Simulation summary

## LaRu2GeP (space group No. 107)
r²SCAN results
lanthanum 5d occupation number per atom: 2.1
centre of gravity of the occupied La 5d states with respect to the Fermi energy: -2.96 eV
lanthanum 4f occupation number per atom: 0.2
centre of gravity of the occupied La 4f states with respect to the Fermi energy: -2.08 eV
ruthenium 4d occupation number per atom: 7.4
centre of gravity of the occupied Ru 4d states with respect to the Fermi energy: -2.74 eV

## SnSi2As4 (space group P-42m)
r²SCAN results
tin 5s occupation number per atom: 1.3
mean energy of the filled tin 5s states measured from the valence band edge: -7.81 eV
tin 5p occupation number per atom: 2.3
silicon 3p occupation number per atom: 2.5
arsenic 4s occupation number per atom: 1.7
mean energy of the filled arsenic 4s states measured from the valence band edge: -10.61 eV

## Fe4Rh3 (space group No. 139)
r²SCAN results
iron 3d occupation number per atom: 6.6
centre of gravity of the occupied Fe 3d states with respect to the Fermi energy: -3.21 eV
rhodium 4d occupation number per atom: 8.3
centre of gravity of the occupied Rh 4d states with respect to the Fermi energy: -2.91 eV

## TiVGeC (space group No. 186)
r²SCAN results
germanium 4p occupation number per atom: 2.9
centre of gravity of the occupied Ge 4p states with respect to the Fermi energy: -3.56 eV
carbon 2p occupation number per atom: 3.3
centre of gravity of the occupied C 2p states with respect to the Fermi energy: -4.16 eV

## ordered Ba0.125Sr0.125Ca0.75 (space group No. 187)
r²SCAN results
barium 5p occupation number per atom: 6.0
centre of gravity of the occupied Ba 5p states with respect to the Fermi energy: -14.40 eV

## FeCoGe4 (space group No. 65)
r²SCAN results
germanium 4p occupation number per atom: 2.5
centre of gravity of the occupied Ge 4p states with respect to the Fermi energy: -3.38 eV

## TiMoB4 (space group No. 71)
r²SCAN results
titanium 3d occupation number per atom: 2.9
centre of gravity of the occupied Ti 3d states with respect to the Fermi energy: -3.77 eV
molybdenum 4d occupation number per atom: 5.1
centre of gravity of the occupied Mo 4d states with respect to the Fermi energy: -4.24 eV
boron 2p occupation number per atom: 2.5
centre of gravity of the occupied B 2p states with respect to the Fermi energy: -6.16 eV

## MgV4O4(PO4)4 (space group No. 2)
r2SCAN+U results
vanadium 3d occupation number per atom: 2.9
mean energy of the filled vanadium 3d states measured from the valence band edge: -4.52 eV
phosphorus 3p occupation number per atom: 1.0
mean energy of the filled phosphorus 3p states measured from the valence band edge: -6.63 eV
oxygen 2p occupation number per atom: 4.9
mean energy of the filled oxygen 2p states measured from the valence band edge: -4.18 eV

## C12H34Gd2N2O26P4 (space group No. 2)
r2SCAN+rVV10 results
gadolinium 4f occupation number per atom: 7.0
mean energy of the filled gadolinium 4f states measured from the valence band edge: -2.16 eV
carbon 2p occupation number per atom: 2.7
mean energy of the filled carbon 2p states measured from the valence band edge: -4.87 eV
phosphorus 3p occupation number per atom: 1.3
mean energy of the filled phosphorus 3p states measured from the valence band edge: -5.11 eV

## La2Ni3Si6 (space group Cmmm)
r²SCAN results
silicon 3p occupation number per atom: 2.8
centre of gravity of the occupied Si 3p states with respect to the Fermi energy: -3.77 eV

## Y5GaS9 (space group P-1)
r2SCAN+rVV10 results
yttrium 4d occupation number per atom: 1.7
gallium 4s occupation number per atom: 0.9
mean energy of the filled gallium 4s states measured from the valence band edge: -7.08 eV
gallium 4p occupation number per atom: 1.6
sulfur 3p occupation number per atom: 4.7
mean energy of the filled sulfur 3p states measured from the valence band edge: -1.76 eV

## CaPtInSn (space group No. 36)
r²SCAN results
platinum 5d occupation number per atom: 9.1
centre of gravity of the occupied Pt 5d states with respect to the Fermi energy: -3.60 eV
indium 5s occupation number per atom: 1.3
centre of gravity of the occupied In 5s states with respect to the Fermi energy: -5.88 eV
indium 5p occupation number per atom: 2.4
centre of gravity of the occupied In 5p states with respect to the Fermi energy: -3.17 eV

## RbLiTlCl3 (space group No. 11)
r2SCAN+rVV10 results
rubidium 4p occupation number per atom: 6.0
mean energy of the filled rubidium 4p states measured from the valence band edge: -9.20 eV
thallium 6s occupation number per atom: 1.9
mean energy of the filled thallium 6s states measured from the valence band edge: -2.90 eV
thallium 6p occupation number per atom: 0.8
chlorine 3p occupation number per atom: 5.7

## BaRu3Ge6 (space group No. 63)
r²SCAN results
germanium 4p occupation number per atom: 2.6
centre of gravity of the occupied Ge 4p states with respect to the Fermi energy: -3.15 eV

## C15H8F2O (space group No. 31)
r2SCAN+rVV10 results
carbon 2p occupation number per atom: 2.7
mean energy of the filled carbon 2p states measured from the valence band edge: -5.10 eV
hydrogen 1s occupation number per atom: 0.7
mean energy of the filled hydrogen 1s states measured from the valence band edge: -6.20 eV
oxygen 2p occupation number per atom: 4.7
mean energy of the filled oxygen 2p states measured from the valence band edge: -3.08 eV

## KLi2Cu3As2 (space group R-3m)
r²SCAN results
potassium 3p occupation number per atom: 6.0
mean energy of the filled potassium 3p states measured from the valence band edge: -14.67 eV
copper 3d occupation number per atom: 9.8
mean energy of the filled copper 3d states measured from the valence band edge: -3.08 eV
arsenic 4s occupation number per atom: 1.7
mean energy of the filled arsenic 4s states measured from the valence band edge: -10.81 eV